single-layer WSSe (Se side down)/zinc (10-10)
functional: r2SCAN+rVV10
change of vacuum level on adding the sheet: 0.671 eV